Relaxed structures from a DFT study of a Ge dangling bond (backed by two Ge and one O) near the interface of GeO2 on Ge(001)

They can include metastable forms and reference structures, such as a clean host or a free molecule. Learned potentials proposed many of the starting structures, and made any amorphous part.

A reaction's end (ClGe124H7O63), relaxed in r2SCAN:
195
Lattice="11.3532 0 0 0 11.3532 0 0.4811 -0.3806 28.5721" pbc="T T T"
O 5.023 4.804 0.103
H 4.354 9.267 0.055
O 5.792 0.572 0.583
O 3.162 2.821 0.818
O 8.574 8.222 0.789
H 11.151 5.426 1.034
Ge 7.218 1.369 1.305
Ge 2.032 7.431 1.28
Ge 9.759 9.466 1.309
Ge 1.965 1.644 1.424
Ge 4.284 4.018 1.508
Ge 10.184 4.352 1.526
Ge 3.864 9.159 1.48
Ge 7.452 7.101 1.658
Ge 8.604 11.184 2.642
Ge 0.181 2.74 2.749
Ge 2.946 5.628 2.737
Ge 0.194 8.389 2.651
Ge 3.05 11.172 2.69
Ge 5.918 2.781 2.828
Ge 5.734 8.346 2.853
Ge 8.743 5.584 3.023
Ge 4.487 1.247 4.148
Ge 10.07 1.254 4.082
Ge 1.522 9.874 4.14
Ge 1.555 4.189 4.183
Ge 7.187 9.853 4.163
Ge 7.259 4.161 4.315
Ge 4.395 6.899 4.272
Ge 10.218 7.038 4.261
Ge 3.021 2.717 5.527
Ge 8.708 2.679 5.595
Ge 2.959 8.416 5.572
Ge 8.677 8.451 5.562
Ge 0.112 11.248 5.584
Ge 5.852 11.247 5.65
Ge 5.811 5.538 5.709
Ge 0.205 5.573 5.676
Ge 1.568 1.326 6.962
Ge 10.105 4.127 7.02
Ge 7.27 7.022 7.005
Ge 4.402 9.813 7.008
Ge 10.067 9.839 7.039
Ge 7.284 1.3 7.051
Ge 4.394 4.094 7.063
Ge 1.607 6.996 7.065
Ge 2.979 -0.1 8.385
Ge 0.18 2.726 8.436
Ge 8.672 5.571 8.395
Ge 0.142 8.398 8.439
Ge 5.839 8.413 8.438
Ge 8.676 -0.107 8.489
Ge 5.846 2.702 8.458
Ge 3.008 5.56 8.478
Ge 4.387 1.29 9.841
Ge 7.267 4.17 9.825
Ge 1.593 9.821 9.814
Ge 10.122 1.314 9.879
Ge 1.574 4.139 9.888
Ge 4.448 6.984 9.879
Ge 10.068 6.967 9.851
Ge 7.235 9.828 9.894
Ge 8.694 2.785 11.244
Ge 0.203 -0.142 11.25
Ge 5.767 -0.119 11.283
Ge 3.015 2.719 11.293
Ge 5.858 5.544 11.278
Ge 11.486 5.562 11.278
Ge 3.014 8.432 11.26
Ge 8.657 8.379 11.286
Ge 7.186 1.398 12.577
Ge 1.581 6.999 12.638
Ge 1.624 1.244 12.691
Ge 4.438 4.15 12.718
Ge 10.096 4.155 12.743
Ge 7.228 6.965 12.723
Ge 10.14 9.79 12.65
Ge 4.379 9.83 12.773
Ge 8.627 -0.061 13.831
Ge 11.55 2.646 14.057
Ge 2.988 5.599 14.063
Ge 11.586 8.388 14.13
Ge 5.837 2.732 14.166
Ge 8.667 5.597 14.167
Ge 5.764 8.348 14.155
Ge 2.995 -0.095 14.265
Ge 10.026 1.214 15.336
Ge 7.321 9.856 15.267
Ge 1.684 4.048 15.418
Ge 7.234 4.191 15.593
Ge 4.23 7.026 15.643
Ge 10.145 7 15.572
Ge 4.507 1.275 15.688
Ge 1.552 9.817 15.71
Ge 9.151 8.984 16.588
Ge 11.361 5.191 16.714
Ge 10.886 10.786 16.733
Ge 8.909 2.838 16.752
Ge 6.105 -0.18 16.861
Ge 5.594 5.473 16.918
Ge 3.304 3.02 17.011
O 10.219 3.935 17.157
Ge 3.002 8.552 17.28
O 4.491 4.231 17.563
H 7.026 0.694 17.707
H 8.594 6.028 18.189
O 6.28 6.495 18.207
O 8.331 8.886 18.168
O 10.844 0.217 18.334
O 8.489 2.156 18.337
Ge 4.819 9.777 18.363
O 2.473 2.49 18.488
Cl 0.98 5.382 18.626
H 9.18 5.782 18.575
O 2.229 7.88 18.762
O 4.023 -0.239 19.212
O 10.709 7.838 19.322
O 6.844 3.958 19.591
Ge 9.147 8.575 19.685
O 5.533 8.794 19.666
Ge 8.32 3.014 19.842
Ge 6.362 7.259 19.79
Ge 0.974 8.267 19.916
Ge 10.968 10.987 19.971
O 9.776 3.92 20.143
O 1.054 10.007 20.061
Ge 2.643 2.929 20.181
O 3.932 4.1 20.31
O 7.972 7.555 20.469
O 9.538 10.085 20.488
Ge 5.578 4.406 20.741
Ge 4.028 0.183 20.895
O 11.245 1.02 20.964
O 1.284 3.669 20.963
O 5.684 6.138 20.97
O 2.888 1.469 21.098
O 8.089 1.903 21.166
O 5.649 0.684 21.327
Ge 10.975 3.915 21.416
O 1.25 7.655 21.527
O 3.572 10.152 21.839
O 10.844 5.521 22.036
Ge 6.617 1.896 22.117
O 5.954 3.519 22.204
O 5.724 8.376 22.59
Ge 11.119 1.22 22.704
O 10.554 2.872 22.761
Ge 0.411 6.775 22.792
Ge 4.452 9.462 23.166
O 10.012 0.026 23.275
O 3.439 2.812 23.59
O 10.438 7.596 23.642
O 1.225 1.034 23.656
O 7.021 1.494 23.749
O 7.715 6.393 23.74
Ge 6.124 7.144 23.797
O 1.686 6.261 23.885
H 3.94 3.537 23.983
O 4.669 6.119 23.972
O 3.244 8.613 24.099
O 5.032 10.809 24.125
Ge 3.179 6.925 24.544
Ge 6.562 0.076 24.649
Ge 2.112 2.237 24.562
Ge 9.249 6.732 24.628
O 7.919 10.322 24.661
Ge 9.509 -0.288 24.928
O 1.066 3.587 24.91
O 10.08 5.261 25.1
O 6.026 8.217 25.194
O 10.499 9.783 25.552
H 9.474 0.948 25.802
O 2.813 1.473 25.972
Ge 11.263 4.315 25.979
O 8.741 7.629 26.059
O 6.399 0.671 26.289
O 3.079 6.701 26.279
Ge 7.095 8.013 26.547
O 1.72 10.148 26.497
O 10.395 3.005 26.773
O 11.793 7.715 26.92
Ge 11.528 9.435 26.891
Ge 2.654 0.141 27.068
O 0.853 5.103 27.238
O 6.389 6.607 27.303
Ge 1.734 6.626 27.428
O 6.908 9.457 27.518
O 4.191 10.771 27.495
O 8.136 4.359 27.638
Ge 5.931 10.935 27.561
Ge 9.371 3.226 28.194
Ge 6.959 5.4 28.44
O 10.803 9.917 28.416
O 1.768 0.674 28.481
O 8.609 1.657 28.506

A reaction's end (ClGe124H7O63), relaxed in HSE06:
195
Lattice="11.3532 0 0 0 11.3532 0 0.4811 -0.3806 28.5721" pbc="T T T"
O 5.009 4.84 0.131
H 4.33 9.308 0.069
O 5.799 0.557 0.576
O 3.162 2.826 0.846
O 8.58 8.239 0.81
H 11.16 5.425 1.014
Ge 7.206 1.361 1.319
Ge 2.03 7.435 1.295
Ge 9.763 9.477 1.327
Ge 1.972 1.653 1.459
Ge 4.28 4.028 1.522
Ge 10.191 4.362 1.535
Ge 3.859 9.173 1.502
Ge 7.455 7.117 1.663
Ge 0.193 8.394 2.664
Ge 3.049 11.178 2.723
Ge 8.602 11.19 2.659
Ge 0.18 2.748 2.765
Ge 5.913 2.782 2.835
Ge 2.943 5.633 2.752
Ge 5.736 8.354 2.864
Ge 8.744 5.594 3.027
Ge 10.073 1.257 4.093
Ge 4.492 1.251 4.167
Ge 1.556 4.194 4.198
Ge 1.523 9.871 4.157
Ge 7.189 9.856 4.177
Ge 7.265 4.161 4.317
Ge 4.398 6.903 4.279
Ge 10.221 7.04 4.271
Ge 3.026 2.721 5.535
Ge 8.715 2.681 5.602
Ge 2.965 8.416 5.582
Ge 8.682 8.453 5.569
Ge 0.113 11.248 5.594
Ge 5.816 5.538 5.711
Ge 0.207 5.577 5.688
Ge 5.859 11.249 5.665
Ge 1.575 1.326 6.965
Ge 10.115 4.124 7.029
Ge 7.278 7.018 7.006
Ge 4.408 9.812 7.017
Ge 10.071 9.837 7.047
Ge 7.294 1.302 7.061
Ge 4.402 4.093 7.067
Ge 1.614 6.997 7.077
Ge 2.983 -0.099 8.389
Ge 0.193 2.72 8.443
Ge 8.68 5.568 8.397
Ge 0.15 8.401 8.447
Ge 5.851 8.41 8.439
Ge 8.686 -0.108 8.496
Ge 5.854 2.703 8.463
Ge 3.016 5.553 8.482
Ge 4.397 1.287 9.841
Ge 7.282 4.163 9.828
Ge 10.079 6.96 9.849
Ge 1.597 9.828 9.823
Ge 10.139 1.306 9.883
Ge 1.591 4.128 9.898
Ge 4.463 6.975 9.872
Ge 7.247 9.823 9.895
Ge 8.716 2.777 11.242
Ge 3.03 8.429 11.24
Ge 0.21 -0.14 11.274
Ge 5.779 -0.12 11.278
Ge 3.034 2.705 11.308
Ge 5.87 5.537 11.275
Ge 11.495 5.552 11.274
Ge 8.673 8.374 11.283
Ge 7.21 1.388 12.569
Ge 1.6 6.998 12.609
Ge 1.628 1.253 12.718
Ge 4.47 4.134 12.725
Ge 10.114 4.14 12.744
Ge 7.241 6.961 12.712
Ge 10.151 9.771 12.665
Ge 4.389 9.822 12.755
Ge 8.624 -0.085 13.838
Ge 3 5.594 14.024
Ge 11.575 2.672 14.1
Ge 8.688 5.599 14.142
Ge 0.247 8.35 14.121
Ge 5.782 8.351 14.133
Ge 5.907 2.734 14.172
Ge 3.002 -0.13 14.256
Ge 10.031 1.198 15.321
Ge 7.331 9.827 15.293
Ge 1.677 4.139 15.445
Ge 4.545 1.241 15.624
Ge 7.306 4.213 15.628
Ge 10.192 6.92 15.563
Ge 4.266 7.001 15.586
Ge 1.573 9.759 15.708
Ge 9.193 8.919 16.554
Ge 10.898 10.75 16.681
Ge 9.015 2.87 16.758
Ge 3.345 3.01 16.859
Ge 11.379 5.21 16.865
Ge 5.603 5.469 16.913
Ge 6.044 11.102 16.882
O 10.563 3.639 17.075
Ge 2.966 8.389 17.275
O 4.504 4.198 17.488
H 6.938 0.607 17.777
Cl 8.732 5.669 18.128
H 0.537 5.612 18.233
O 8.425 8.882 18.163
O 10.825 0.146 18.307
O 8.501 2.207 18.348
O 5.873 6.593 18.266
O 2.55 2.465 18.353
Ge 4.702 9.737 18.4
O 2.069 7.471 18.584
O 3.954 -0.238 19.234
O 10.684 7.541 19.449
O 6.59 3.891 19.574
H 9.582 4.802 19.568
Ge 9.172 8.427 19.662
O 5.495 8.854 19.725
O 1.111 9.781 19.734
Ge 8.089 3.036 19.782
Ge 6.286 7.299 19.807
Ge 0.973 8.05 19.824
Ge 11.061 10.814 19.876
Ge 2.616 2.972 20.002
O 9.585 4.042 20.243
O 3.762 4.248 20.317
O 1.068 3.708 20.365
O 7.898 7.571 20.475
O 9.692 9.897 20.479
Ge 5.415 4.472 20.763
Ge 3.979 0.257 20.887
O 11.479 0.751 20.944
O 2.896 1.611 21.044
O 5.666 6.17 21.022
O 8.007 2.039 21.19
O 5.599 0.762 21.314
Ge 11.049 3.9 21.368
O 1.284 7.609 21.49
O 3.518 10.282 21.904
Ge 6.524 1.974 22.136
O 10.953 5.449 22.066
O 5.813 3.568 22.204
Ge 11.251 1.079 22.633
O 10.653 2.73 22.554
O 5.681 8.438 22.588
Ge 0.449 6.784 22.787
Ge 4.428 9.53 23.178
O 10.091 -0.015 23.262
O 1.31 1.026 23.646
O 3.394 2.897 23.649
O 10.435 7.56 23.591
O 7.702 6.437 23.692
O 6.958 1.571 23.752
Ge 6.113 7.189 23.757
O 1.71 6.295 23.889
O 4.666 6.17 23.959
H 3.922 3.582 24.068
O 3.239 8.653 24.104
O 5.048 10.848 24.139
Ge 2.091 2.261 24.604
Ge 9.229 6.737 24.595
Ge 3.193 6.97 24.557
O 7.931 10.41 24.612
Ge 6.565 0.138 24.656
Ge 9.537 -0.266 24.906
O 0.94 3.537 24.87
O 10.044 5.268 25.086
O 6.037 8.23 25.169
O 10.456 9.792 25.596
H 9.534 1.002 25.735
O 2.772 1.54 26.033
Ge 11.221 4.328 25.98
O 8.721 7.635 26.013
O 6.415 0.687 26.303
O 3.083 6.728 26.281
Ge 7.085 8.013 26.529
O 1.674 10.238 26.466
O 10.363 3.036 26.795
O 0.483 7.758 26.924
Ge 11.529 9.465 26.906
Ge 2.65 0.171 27.089
O 0.858 5.128 27.182
O 6.402 6.609 27.287
Ge 1.743 6.639 27.432
O 4.193 10.787 27.444
O 6.891 9.461 27.48
Ge 5.929 10.941 27.557
O 8.113 4.352 27.679
Ge 9.352 3.23 28.226
Ge 6.946 5.417 28.449
O 10.829 9.919 28.44
O 1.791 0.657 28.523
O 8.611 1.661 28.542

A reaction's end (ClGe124H7O63), relaxed in HSE06:
195
Lattice="11.3532 0 0 0 11.3532 0 0.4811 -0.3806 28.5721" pbc="T T T"
O 4.987 4.837 0.132
H 4.303 9.302 0.066
O 5.796 0.542 0.561
O 3.133 2.83 0.846
O 8.56 8.238 0.806
H 11.136 5.439 1.032
Ge 7.19 1.354 1.311
Ge 2.014 7.427 1.29
Ge 9.747 9.472 1.323
Ge 1.946 1.65 1.447
Ge 4.256 4.027 1.52
Ge 10.165 4.368 1.528
Ge 3.834 9.171 1.498
Ge 7.43 7.115 1.648
Ge 0.171 8.388 2.655
Ge 3.019 11.179 2.714
Ge 8.58 11.186 2.652
Ge 0.152 2.75 2.752
Ge 5.888 2.776 2.823
Ge 2.92 5.633 2.751
Ge 5.711 8.352 2.854
Ge 8.711 5.595 3.019
Ge 10.041 1.263 4.082
Ge 1.488 9.876 4.145
Ge 4.457 1.256 4.157
Ge 1.52 4.2 4.189
Ge 7.157 9.861 4.167
Ge 7.228 4.165 4.305
Ge 4.368 6.91 4.273
Ge 10.185 7.046 4.259
Ge 2.989 2.728 5.525
Ge 8.677 2.687 5.587
Ge 2.928 8.425 5.569
Ge 8.646 8.46 5.559
Ge 11.431 11.255 5.583
Ge 5.782 5.543 5.702
Ge 0.164 5.587 5.675
Ge 5.821 11.257 5.652
Ge 1.532 1.338 6.954
Ge 7.25 1.316 7.047
Ge 10.065 4.138 7.012
Ge 7.239 7.03 6.994
Ge 4.364 9.826 7.003
Ge 10.029 9.851 7.035
Ge 4.359 4.106 7.057
Ge 1.566 7.014 7.059
Ge 2.94 -0.085 8.378
Ge 0.145 2.742 8.421
Ge 8.629 5.577 8.387
Ge 5.805 8.424 8.419
Ge 11.46 8.42 8.438
Ge 8.639 -0.093 8.478
Ge 5.81 2.716 8.454
Ge 2.962 5.569 8.46
Ge 4.347 1.307 9.832
Ge 7.218 4.189 9.828
Ge 4.397 7.002 9.842
Ge 10.036 6.968 9.829
Ge 1.548 9.856 9.818
Ge 10.079 1.341 9.856
Ge 1.54 4.146 9.878
Ge 7.194 9.842 9.874
Ge 11.514 -0.08 11.245
Ge 8.659 2.801 11.233
Ge 8.615 8.378 11.245
Ge 2.984 8.454 11.232
Ge 5.727 -0.103 11.265
Ge 2.974 2.728 11.292
Ge 5.769 5.557 11.257
Ge 11.452 5.569 11.262
Ge 7.143 1.417 12.557
Ge 1.567 7.006 12.6
Ge 10.094 9.808 12.582
Ge 1.563 1.308 12.723
Ge 4.37 4.162 12.736
Ge 10.073 4.158 12.73
Ge 7.142 6.991 12.663
Ge 4.334 9.854 12.754
Ge 8.568 -0.084 13.776
Ge 11.574 8.437 14.027
Ge 11.527 2.729 14.15
Ge 2.921 5.624 14.093
Ge 8.571 5.596 14.056
Ge 5.731 8.385 14.13
Ge 2.939 -0.086 14.246
Ge 5.807 2.752 14.158
Ge 9.975 1.171 15.263
Ge 10.028 7.093 15.34
Ge 7.253 9.903 15.269
Ge 1.589 4.217 15.602
Ge 7.222 4.215 15.582
Ge 4.238 7.039 15.609
Ge 4.437 1.301 15.652
Ge 1.521 9.786 15.682
Ge 9.107 9.016 16.53
Ge 8.844 2.761 16.688
O 10.419 3.599 16.711
Ge 10.918 5.285 16.7
Ge 10.868 10.781 16.68
Ge 5.974 -0.186 16.863
Ge 5.596 5.495 16.911
Ge 3.282 3.065 16.987
Ge 2.926 8.437 17.261
O 4.519 4.223 17.515
H 6.873 0.662 17.764
Cl 9.145 5.707 18.07
O 8.376 8.892 18.143
O 6.178 6.507 18.241
O 10.909 0.18 18.298
O 8.482 2.174 18.312
Ge 4.696 9.744 18.381
O 2.494 2.555 18.488
H 1.076 5.512 18.643
O 2.035 7.504 18.556
H 0.603 5.008 18.935
O 3.999 -0.235 19.249
O 10.705 7.685 19.353
O 6.935 4.01 19.643
Ge 9.183 8.516 19.638
O 5.475 8.79 19.661
Ge 8.381 3.021 19.823
Ge 6.344 7.283 19.797
Ge 0.981 8.099 19.84
O 1.161 9.828 19.812
Ge 11.113 10.876 19.891
O 9.935 3.744 20.117
Ge 2.731 2.974 20.166
O 4.019 4.136 20.264
O 7.951 7.601 20.448
O 9.691 9.994 20.433
O 1.342 3.768 20.827
Ge 5.645 4.433 20.761
Ge 4.07 0.209 20.919
O 11.515 0.811 20.964
O 5.732 6.157 21.008
O 3.003 1.555 21.121
O 8.119 1.921 21.149
O 5.7 0.676 21.331
Ge 11.07 3.828 21.43
O 1.248 7.557 21.473
O 3.582 10.21 21.886
Ge 6.661 1.9 22.105
O 10.871 5.403 22.102
O 5.974 3.506 22.2
O 5.707 8.385 22.584
Ge 11.302 1.07 22.678
O 10.709 2.708 22.706
Ge 0.417 6.717 22.774
Ge 4.464 9.479 23.189
O 10.19 -0.109 23.255
O 10.439 7.537 23.607
O 1.375 0.996 23.68
O 7.053 1.503 23.737
O 3.46 2.893 23.672
O 7.709 6.382 23.704
Ge 6.123 7.136 23.76
O 1.706 6.267 23.867
O 4.669 6.126 23.962
H 3.957 3.606 24.083
O 3.262 8.615 24.109
O 5.082 10.807 24.136
Ge 3.187 6.928 24.542
Ge 6.609 0.089 24.64
Ge 2.15 2.252 24.611
Ge 9.239 6.697 24.599
O 7.966 10.348 24.597
Ge 9.569 -0.316 24.88
O 1.021 3.537 24.926
O 10.064 5.239 25.105
O 6.045 8.198 25.158
O 10.451 9.748 25.626
H 9.556 0.97 25.682
O 2.828 1.527 26.043
Ge 11.244 4.3 25.99
O 8.722 7.587 26.023
O 6.449 0.645 26.286
O 3.071 6.687 26.269
Ge 7.088 7.986 26.521
O 1.681 10.226 26.464
O 10.369 3.012 26.799
Ge 11.541 9.453 26.921
O 0.489 7.747 26.962
Ge 2.666 0.155 27.082
O 0.84 5.113 27.22
O 6.383 6.59 27.279
Ge 1.745 6.614 27.433
O 4.203 10.762 27.442
O 6.887 9.427 27.482
Ge 5.939 10.915 27.541
O 8.091 4.329 27.673
Ge 9.344 3.221 28.213
Ge 6.929 5.403 28.438
O 1.791 0.638 28.51
O 8.612 1.651 28.547
O 10.839 9.919 28.454
